When Zr on Hf's site next to interstitial F in monoclinic HfO2 (P21/c) (charge -1) is calculated with r2SCAN, the atoms-in-molecules (AIM) charge of one oxygen atom 1.8 Å from the defect's center is -1.27 e, the atoms-in-molecules (AIM) charge of one oxygen atom 1.9 Å from the defect's center is -1.28 e, the atoms-in-molecules (AIM) charge of one oxygen atom 2.4 Å from the defect's center is -1.36 e, the atoms-in-molecules (AIM) charge of one oxygen atom 2.6 Å from the defect's center is -1.29 e, the atoms-in-molecules (AIM) charge of one hafnium atom 2.8 Å from the defect's center is 2.66 e and the atoms-in-molecules (AIM) charge of one oxygen atom 2.9 Å from the defect's center is -1.35 e.